Simulation summary

* Cd2PbSTe2 (P3m1), Zn substitutional on Cd (Zn_Cd) (next to 4 Te), sublattice concentration 1/8: HSE06 energy of substitution 0.07 eV
* AlSm3C (Pm-3m), neutral Al-site vacancy (V_Al), 40-atom cell, chemical potentials of the pure elements: r2SCAN E_form 1.05 eV
* CrGeO4 (100) surface (I41md), 9.3 Å slab: r2SCAN+rVV10 (remark: doubtful: it includes the strain energy of another functional's geometry) surface energy γ 1.28 J m⁻²
* BaCoS2O8 (R-3): PBEsol+DMFT maximum long-time d-shell magnetic moment in the paramagnetic phase 2.881 μ_B, highest instantaneous on-site magnetic moment of the d electrons 2.902 μ_B
* SnNbS2Se2 (P-3m1), Sb substitutional on Sn (Sb_Sn), sublattice concentration 1/4: r2SCAN+D3(BJ) energy of substitution 1.26 eV
* HgCd5S3Se3 (Cm): HSE06 theoretical E_gap 1.37 eV
* HgCu2SiSSe3 (010) surface (Cm), 4.0 Å slab: r2SCAN+D3(BJ)+SOC (remark: doubtful: it includes the strain energy of another functional's geometry) surface energy γ 0.53 J m⁻²
* ordered Ga0.875Al0.125P0.25Sb0.75 (R3m), Sn substitutional on Ga (Sn_Ga) (site 1 of 7), 3.57% Sn doping: r2SCAN lattice parameter along the a axis 4.245 Å, c 83.03 Å, average bond length at the dopant site (4 nearest neighbors) 2.796 Å, relative change in mean atomic volume 1.123 %
* AlCu6Ag5 (Cm), neutral Cu-site vacancy (V_Cu) (site 5 of 6), 36-atom supercell: BEEF-vdW density of states N(E) averaged over approximately EF ± 0.4 eV 0.289 states/eV per atom
* ScGeO (P4/nmm), Se substituting for O, 1 in 8: AM05 density of states N(E) averaged over approximately EF ± 0.4 eV 0.229 states/eV per atom
* CuAg2SiS4 (I-4), neutral Ag-site vacancy (V_Ag) (site 1 of 2), 32-atom supercell: rMS-RPBEl (remark: doubtful: the average over energy may be far from the value at the Fermi level itself, and can even change the other way) density of states N(E) averaged over approximately EF ± 0.4 eV 0.624 states/eV per atom
* Ge2Bi2Te5 (R3m), Al substituting for Ge (site 2 of 2), 1 in 8: r2SCAN+rVV10 energy of substitution -0.22 eV